- reaction SiF3-SiH3 + HF2⁻ (Si-Si cleavage, aqueous, Si cluster model), associative pathway, 3 additional explicit waters, etchant concentration 1 mol/L: ωB97M-V/SMD//B3LYP-D4 (remark: this method missed its lab check) gas-phase electronic part of the Gibbs energy barrier at 25 °C 152.1 kJ/mol, continuum solvation part of the Gibbs energy barrier at 25 °C -95.3 kJ/mol, zero-point part of the Gibbs energy barrier at 25 °C -3.1 kJ/mol, thermal enthalpy part of the Gibbs energy barrier at 25 °C -2.9 kJ/mol, entropic (-TΔS) part of the Gibbs energy barrier at 25 °C 7.7 kJ/mol
- aqueous cleavage of the Si-O bond of Si(CH3)(OCH3)(CH2OC(O)(C(CH3)(=CH2)))-OCH3 by OH⁻, associative pathway, 3 additional explicit waters, etchant concentration 1 mol/L: ωB97M-V/SMD//B3LYP-D4 (remark: this method missed its lab check) gas-phase electronic part of the Gibbs energy barrier at 25 °C -61.1 kJ/mol, continuum solvation part of the Gibbs energy barrier at 25 °C 46.7 kJ/mol, zero-point part of the Gibbs energy barrier at 25 °C 10.2 kJ/mol, thermal enthalpy part of the Gibbs energy barrier at 25 °C -2.7 kJ/mol, entropic (-TΔS) part of the Gibbs energy barrier at 25 °C 61.8 kJ/mol
- HF-induced splitting of GeH(GeH3)(SiH3)-SiH3 (SiGe model cluster) at its Ge–Si bond under aqueous conditions, 3 additional explicit water molecules, 1 M etchant, direct pathway without adduct formation: ωB97M-V/SMD//B3LYP-D4 (remark: this method missed its lab check; ωB97M-V's barriers for Ge and SiGe are far above those from measured etch rates) gas-phase electronic part of the Gibbs energy barrier at 25 °C 194.7 kJ/mol, continuum solvation part of the Gibbs energy barrier at 25 °C -49.1 kJ/mol, zero-point part of the Gibbs energy barrier at 25 °C -10.6 kJ/mol, thermal enthalpy part of the Gibbs energy barrier at 25 °C 5.3 kJ/mol, entropic (-TΔS) part of the Gibbs energy barrier at 25 °C 38.5 kJ/mol
- the aqueous cleavage of the Al-N bond of Al(OH)2(H2O)-NHAl(OH)2(H2O) (a cluster model of AlN) by OH⁻, 3 further explicit waters, etchant at 1 mol/L, hydrolysis: ωB97M-V/SMD//B3LYP-D4 (remark: this method missed its lab check; the metal has fewer neighbors than in many solids, so may react far more easily than its film; the metal may hold too few waters; ωB97M-V's barriers on metals are below measured ones; forms with a further bridge, which can be much lower, were left out) gas-phase electronic part of the Gibbs energy barrier at 25 °C 24.0 kJ/mol, continuum solvation part of the Gibbs energy barrier at 25 °C 30.6 kJ/mol, zero-point part of the Gibbs energy barrier at 25 °C -7.8 kJ/mol, thermal enthalpy part of the Gibbs energy barrier at 25 °C -1.8 kJ/mol, entropic (-TΔS) part of the Gibbs energy barrier at 25 °C 4.6 kJ/mol
- the aqueous cleavage of the B-O bond of B(OH)2-OB(OH)2 (a cluster model of B2O3) by water, 3 further explicit waters, in pure water, associative path: ωB97M-V/SMD//B3LYP-D4 (remark: this method missed its lab check) gas-phase electronic part of the Gibbs energy barrier at 25 °C 27.0 kJ/mol, continuum solvation part of the Gibbs energy barrier at 25 °C -28.7 kJ/mol, zero-point part of the Gibbs energy barrier at 25 °C 5.6 kJ/mol, thermal enthalpy part of the Gibbs energy barrier at 25 °C -1.4 kJ/mol, entropic (-TΔS) part of the Gibbs energy barrier at 25 °C 46.5 kJ/mol
- aqueous-phase scission of the Si-O linkage by H3PO4 in the Si(OSiH3)(CH3)2-OSiH3 cluster representing a low-κ SiCOH dielectric, 3 additional explicit water molecules, 1 M etchant, direct pathway without adduct formation: ωB97M-V/SMD//B3LYP-D4 (remark: this method missed its lab check) gas-phase electronic part of the Gibbs energy barrier at 25 °C -25.9 kJ/mol, continuum solvation part of the Gibbs energy barrier at 25 °C 55.1 kJ/mol, zero-point part of the Gibbs energy barrier at 25 °C 3.1 kJ/mol, thermal enthalpy part of the Gibbs energy barrier at 25 °C -2.7 kJ/mol, entropic (-TΔS) part of the Gibbs energy barrier at 25 °C 64.4 kJ/mol
- aqueous-phase Ge–H bond cleavage by H2O in a GeH(GeH3)2–H cluster representing germanium, microsolvated by 4 additional waters, in pure water, direct adduct-free channel: ωB97M-V/SMD//B3LYP-D4 (remark: this method missed its lab check; ωB97M-V's barriers for Ge and SiGe are far above those from measured etch rates) gas-phase electronic part of the Gibbs energy barrier at 25 °C 168.9 kJ/mol, continuum solvation part of the Gibbs energy barrier at 25 °C -26.7 kJ/mol, zero-point part of the Gibbs energy barrier at 25 °C -6.9 kJ/mol, thermal enthalpy part of the Gibbs energy barrier at 25 °C -3.5 kJ/mol, entropic (-TΔS) part of the Gibbs energy barrier at 25 °C 58.1 kJ/mol
- Si–N bond cleavage by HF2⁻ at SiF2-NH in the SiF2NH(SiH2NH)2 ring (silicon nitride cluster model) in aqueous solution, associative pathway, 3 additional explicit waters, etchant concentration 1 mol/L: ωB97M-V/SMD//B3LYP-D4 (remark: this method missed its lab check; ωB97M-V's Si-N barriers are far below those from measured etch rates) gas-phase electronic part of the Gibbs energy barrier at 25 °C -49.2 kJ/mol, continuum solvation part of the Gibbs energy barrier at 25 °C 34.8 kJ/mol, zero-point part of the Gibbs energy barrier at 25 °C 12.9 kJ/mol, thermal enthalpy part of the Gibbs energy barrier at 25 °C -2.3 kJ/mol, entropic (-TΔS) part of the Gibbs energy barrier at 25 °C 62.7 kJ/mol
- aqueous cleavage of the Si-O bond of Si(OH)-O at a bridgehead of the cage Si(OSiH2O)3SiH (a cluster model of SiO2) by HF, associative pathway, 3 additional explicit waters, etchant concentration 1 mol/L: ωB97M-V/SMD//B3LYP-D4 (remark: this method missed its lab check) gas-phase electronic part of the Gibbs energy barrier at 25 °C 15.0 kJ/mol, continuum solvation part of the Gibbs energy barrier at 25 °C -22.9 kJ/mol, zero-point part of the Gibbs energy barrier at 25 °C 7.5 kJ/mol, thermal enthalpy part of the Gibbs energy barrier at 25 °C -1.1 kJ/mol, entropic (-TΔS) part of the Gibbs energy barrier at 25 °C 58.6 kJ/mol
- hydrolytic cleavage by H3O⁺(aq) of the Si–O bond in SiF3-OH, associative pathway, 3 additional explicit waters, etchant concentration 1 mol/L: ωB97M-V/SMD//B3LYP-D4 (remark: this method missed its lab check; probably too high, as the hydronium must stay beside the bond) gas-phase electronic part of the Gibbs energy barrier at 25 °C 128.1 kJ/mol, continuum solvation part of the Gibbs energy barrier at 25 °C -132.5 kJ/mol, zero-point part of the Gibbs energy barrier at 25 °C 13.8 kJ/mol, thermal enthalpy part of the Gibbs energy barrier at 25 °C -8.9 kJ/mol, entropic (-TΔS) part of the Gibbs energy barrier at 25 °C 69.8 kJ/mol
- Zn(OH)(H2O)2-OIn(OH)2(H2O) + OH⁻ reaction in water (Zn-O cleavage, cluster model of In, Ga, Zn or Sn oxide, e.g. IGZO, ITO), hydrolytic pathway, 1 M etchant, 3 added explicit waters: ωB97M-V/SMD//B3LYP-D4 (remark: this method missed its lab check; the metal has fewer neighbors than in many solids, so may react far more easily than its film; the metal may hold too few waters; ωB97M-V's barriers on metals are below measured ones; forms with a further bridge, which can be much lower, were left out) gas-phase electronic part of the Gibbs energy barrier at 25 °C 60.5 kJ/mol, continuum solvation part of the Gibbs energy barrier at 25 °C -10.9 kJ/mol, zero-point part of the Gibbs energy barrier at 25 °C -1.4 kJ/mol, thermal enthalpy part of the Gibbs energy barrier at 25 °C -0.4 kJ/mol, entropic (-TΔS) part of the Gibbs energy barrier at 25 °C 0.0 kJ/mol
- HF2⁻-induced splitting of the Hf–N bond in the oxidized hafnium nitride surface model Hf(OH)3-NH2 under aqueous conditions, microsolvated by 3 extra waters, 1 mol/L etchant, metal binds the entering ligand first: ωB97M-V/SMD//B3LYP-D4 (remark: this method missed its lab check; the metal has fewer neighbors than in many solids, so may react far more easily than its film; the metal may hold too few waters; ωB97M-V's barriers on metals are below measured ones) gas-phase electronic part of the Gibbs energy barrier at 25 °C 9.3 kJ/mol, continuum solvation part of the Gibbs energy barrier at 25 °C 40.7 kJ/mol, zero-point part of the Gibbs energy barrier at 25 °C 0.5 kJ/mol, thermal enthalpy part of the Gibbs energy barrier at 25 °C -2.2 kJ/mol, entropic (-TΔS) part of the Gibbs energy barrier at 25 °C 4.7 kJ/mol
- HF2⁻-induced Si-Si cleavage in water of the SiH2-SiH2 linkage in the cyclic a-Si model cluster SiH2(SiH2)4, associative pathway, 3 additional explicit waters, etchant concentration 1 mol/L: ωB97M-V/SMD//B3LYP-D4 (remark: this method missed its lab check; rough, as its top isn't a saddle) gas-phase electronic part of the Gibbs energy barrier at 25 °C -44.3 kJ/mol, continuum solvation part of the Gibbs energy barrier at 25 °C 69.5 kJ/mol, zero-point part of the Gibbs energy barrier at 25 °C 1.4 kJ/mol, thermal enthalpy part of the Gibbs energy barrier at 25 °C 1.9 kJ/mol, entropic (-TΔS) part of the Gibbs energy barrier at 25 °C 49.7 kJ/mol
- cleavage of the Zr-N bond by aqueous F⁻ in the ZrF3-NHZr(OH)3 cluster model of an oxidized Zr nitride surface, microsolvated by 3 extra waters, 1 mol/L etchant, metal binds the entering ligand first: ωB97M-V/SMD//B3LYP-D4 (remark: this method missed its lab check; the metal has fewer neighbors than in many solids, so may react far more easily than its film; the metal may hold too few waters; ωB97M-V's barriers on metals are below measured ones; forms with a further bridge, which can be much lower, were left out) gas-phase electronic part of the Gibbs energy barrier at 25 °C 76.4 kJ/mol, continuum solvation part of the Gibbs energy barrier at 25 °C -3.8 kJ/mol, zero-point part of the Gibbs energy barrier at 25 °C 4.4 kJ/mol, thermal enthalpy part of the Gibbs energy barrier at 25 °C -6.1 kJ/mol, entropic (-TΔS) part of the Gibbs energy barrier at 25 °C 13.0 kJ/mol
- reaction Si(OH)3-SiH3 + HF2⁻ (Si-Si cleavage, aqueous, Si cluster model), associative pathway, 6 additional explicit waters, etchant concentration 1 mol/L: ωB97M-V/SMD//B3LYP-D4 (remark: this method missed its lab check) gas-phase electronic part of the Gibbs energy barrier at 25 °C -41.8 kJ/mol, continuum solvation part of the Gibbs energy barrier at 25 °C 49.1 kJ/mol, zero-point part of the Gibbs energy barrier at 25 °C 3.3 kJ/mol, thermal enthalpy part of the Gibbs energy barrier at 25 °C -0.5 kJ/mol, entropic (-TΔS) part of the Gibbs energy barrier at 25 °C 53.3 kJ/mol
- aqueous cleavage of the Si-O bond of SiH(SiH3)2-OH (a cluster model of silicon) by HF with H3O⁺, 1 M pre-complexed etchant, +3 explicit H2O, associative route: ωB97M-V/SMD//B3LYP-D4 (remark: this method missed its lab check) gas-phase electronic part of the Gibbs energy barrier at 25 °C -24.5 kJ/mol, continuum solvation part of the Gibbs energy barrier at 25 °C 13.4 kJ/mol, zero-point part of the Gibbs energy barrier at 25 °C 2.4 kJ/mol, thermal enthalpy part of the Gibbs energy barrier at 25 °C 1.0 kJ/mol, entropic (-TΔS) part of the Gibbs energy barrier at 25 °C 50.7 kJ/mol
- F⁻-induced Si–N bond scission in the SiBN model cluster Si(OH)3-NHBH2 in water, associative pathway, 3 additional explicit waters, etchant concentration 1 mol/L: ωB97M-V/SMD//B3LYP-D4 (remark: this method missed its lab check; ωB97M-V's Si-N barriers are far below those from measured etch rates) gas-phase electronic part of the Gibbs energy barrier at 25 °C -78.3 kJ/mol, continuum solvation part of the Gibbs energy barrier at 25 °C 101.8 kJ/mol, zero-point part of the Gibbs energy barrier at 25 °C 11.5 kJ/mol, thermal enthalpy part of the Gibbs energy barrier at 25 °C -5.6 kJ/mol, entropic (-TΔS) part of the Gibbs energy barrier at 25 °C 65.9 kJ/mol
- aqueous cleavage of the Ge-Ge bond of Ge(GeH3)(OH)2-GeH3 (a cluster model of germanium) by two HF, 1 M pre-complexed etchant, +3 explicit H2O, associative route: ωB97M-V/SMD//B3LYP-D4 (remark: this method missed its lab check; a lower path may exist; ωB97M-V's barriers for Ge and SiGe are far above those from measured etch rates) gas-phase electronic part of the Gibbs energy barrier at 25 °C 76.6 kJ/mol, continuum solvation part of the Gibbs energy barrier at 25 °C 2.7 kJ/mol, zero-point part of the Gibbs energy barrier at 25 °C 8.8 kJ/mol, thermal enthalpy part of the Gibbs energy barrier at 25 °C -0.8 kJ/mol, entropic (-TΔS) part of the Gibbs energy barrier at 25 °C 57.2 kJ/mol
- Si(NH2)2F-NHSiH3 + H3PO4 reaction in water (Si–N bond breaking, silicon nitride cluster model), no further explicit waters, etchant at 1 mol/L, associative path: ωB97M-V/SMD//B3LYP-D4 (remark: this method missed its lab check; probably overstates the barrier, as another protonated group would leave first; ωB97M-V's Si-N barriers are far below those from measured etch rates) gas-phase electronic part of the Gibbs energy barrier at 25 °C 16.0 kJ/mol, continuum solvation part of the Gibbs energy barrier at 25 °C 52.5 kJ/mol, zero-point part of the Gibbs energy barrier at 25 °C -14.8 kJ/mol, thermal enthalpy part of the Gibbs energy barrier at 25 °C 2.1 kJ/mol, entropic (-TΔS) part of the Gibbs energy barrier at 25 °C -3.7 kJ/mol
- Si–O bond cleavage in the low-k organosilicate cluster model Si(CH3)3–OSiH3 by HF2⁻ with NH4⁺ in aqueous solution, adduct-free direct pathway, 1 M etchant as a preformed complex, 3 added explicit waters: ωB97M-V/SMD//B3LYP-D4 (remark: this method missed its lab check) gas-phase electronic part of the Gibbs energy barrier at 25 °C 62.9 kJ/mol, continuum solvation part of the Gibbs energy barrier at 25 °C -38.1 kJ/mol, zero-point part of the Gibbs energy barrier at 25 °C 1.1 kJ/mol, thermal enthalpy part of the Gibbs energy barrier at 25 °C 4.2 kJ/mol, entropic (-TΔS) part of the Gibbs energy barrier at 25 °C 43.4 kJ/mol
- breaking of the Si–N bond by aqueous HF in a Si(NHSiH3)(OSiH3)(OH)-NHSiH3 cluster representing silicon oxynitride, associative pathway, 3 additional explicit waters, etchant concentration 1 mol/L: ωB97M-V/SMD//B3LYP-D4 (remark: this method missed its lab check; ωB97M-V's Si-N barriers are far below those from measured etch rates) gas-phase electronic part of the Gibbs energy barrier at 25 °C -24.3 kJ/mol, continuum solvation part of the Gibbs energy barrier at 25 °C 9.8 kJ/mol, zero-point part of the Gibbs energy barrier at 25 °C 12.9 kJ/mol, thermal enthalpy part of the Gibbs energy barrier at 25 °C -0.4 kJ/mol, entropic (-TΔS) part of the Gibbs energy barrier at 25 °C 53.7 kJ/mol
- aqueous oxidation of the Si-Si bond of Si(SiH3)(CH3)(OH)-SiH3 (a cluster model of silicon with carbon) by H2O2, stepwise oxidative pathway, 1 M etchant, 3 added explicit waters: ωB97M-V/SMD//B3LYP-D4 (remark: this method missed its lab check) gas-phase electronic part of the Gibbs energy barrier at 25 °C 6.0 kJ/mol, continuum solvation part of the Gibbs energy barrier at 25 °C 53.1 kJ/mol, zero-point part of the Gibbs energy barrier at 25 °C 2.8 kJ/mol, thermal enthalpy part of the Gibbs energy barrier at 25 °C -3.8 kJ/mol, entropic (-TΔS) part of the Gibbs energy barrier at 25 °C 61.1 kJ/mol
- aqueous cleavage of the Si-Si bond of Si(NH2)3-SiH3 (a cluster model of silicon-rich nitride) by HF, associative pathway, 3 additional explicit waters, etchant concentration 1 mol/L: ωB97M-V/SMD//B3LYP-D4 (remark: this method missed its lab check; probably overstates the barrier, as another protonated group would leave first) gas-phase electronic part of the Gibbs energy barrier at 25 °C 191.5 kJ/mol, continuum solvation part of the Gibbs energy barrier at 25 °C -105.3 kJ/mol, zero-point part of the Gibbs energy barrier at 25 °C -12.6 kJ/mol, thermal enthalpy part of the Gibbs energy barrier at 25 °C 4.9 kJ/mol, entropic (-TΔS) part of the Gibbs energy barrier at 25 °C -14.6 kJ/mol
- the aqueous cleavage of the Si-O bond of SiH2(OH)-OSiH3 (a cluster model of hydrogen silsesquioxane) by H3PO4, 3 further explicit waters, etchant at 1 mol/L, associative path: ωB97M-V/SMD//B3LYP-D4 (remark: this method missed its lab check) gas-phase electronic part of the Gibbs energy barrier at 25 °C -100.0 kJ/mol, continuum solvation part of the Gibbs energy barrier at 25 °C 89.9 kJ/mol, zero-point part of the Gibbs energy barrier at 25 °C 13.6 kJ/mol, thermal enthalpy part of the Gibbs energy barrier at 25 °C -5.0 kJ/mol, entropic (-TΔS) part of the Gibbs energy barrier at 25 °C 65.1 kJ/mol